DFT results

| Compound | Space group | Method | Result |
|---|---|---|---|
| CsCuPuTe3 | No. 63 | r²SCAN+rVV10 | c-axis hole effective mass 1.2 m0; m*h,a 1.4 m0 |
| Rb3Sm2AcTe6 | No. 12 | r²SCAN+rVV10 | ΔEf -1.69 eV per atom |
| AuRh2Se4 | No. 227 | DFT (r2SCAN) | position of the reflectivity dip 650 nm; reflectance R(λ_dip) 41 % |
| C6H6CrN4S2 | No. 19 | r²SCAN+rVV10 shifted to the HSE06 gap | refractive index in the long-wavelength limit 1.84; electronic contribution to the dielectric constant 3.39; refractive index n (λ = 589 nm) 1.90; long-wavelength Δn 0.275; refractive-index anisotropy at 589 nm 0.298; V-number 18 |
| Li6Po2Se | No. 139 | r²SCAN shifted to the HSE06 gap with spin–orbit coupling | refractive index perpendicular to the c axis at 589 nm 2.46; c-axis refractive index at 589 nm 2.49 |
| CsCl-type ErAu | - | DFT (r2SCAN) | Bader partial charge averaged over Er sites 1.65 e; Bader partial charge averaged over Au sites -1.65 e |
| Hf2ZrCo | No. 62 | DFT (r2SCAN) | electric field gradient Vzz at Hf 16.6 ×10²¹ V/m²; asymmetry parameter of the electric field gradient at Hf 0.51; magnitude of CQ(Hf) 1351 MHz; maximum hafnium nuclear quadrupole resonance (NQR) frequency 282 MHz; electric field gradient Vzz at Zr -4.79 ×10²¹ V/m²; asymmetry parameter of the electric field gradient at Zr 0.82 |
| Ir2MoIn | No. 123 | DFT (r2SCAN) | plasma energy 6.28 eV; root mean square (RMS) electron velocity on the Fermi surface 7.12 ×10⁵ m/s; ρ0 × λ 9.19 ×10⁻¹⁶ Ω m²; lowest free-carrier plasma energy 6.25 eV; ωp,max 6.29 eV; product of resistivity and electron mean free path along the most favourable axis 8.95 ×10⁻¹⁶ Ω m² |
| LaCu2ZnGa | I-4m2 | DFT (r2SCAN) | ε″ (interband, 0.5 eV) 96; ε″ (interband, 0.75 eV) 66; ε″ (interband, 1 eV) 40; ε″ (interband, 1.25 eV) 31; ε″ (interband, 1.5 eV) 22; ε″ (interband, 2 eV) 15 |
| Nb2MoO6 | C2/m | hybrid DFT (HSE06) | computed Eg^dir 0.79 eV |
| C17H18O3 | P-1 | r²SCAN+rVV10 | C44 4.7 GPa; C55 8.6 GPa; C66 5.4 GPa; C14 0.1 GPa; C15 -1.2 GPa; C16 -2.9 GPa |
| K3Hg11 | No. 71 | DFT (r2SCAN) | ρλ along the worst axis 35.1 ×10⁻¹⁶ Ω m² |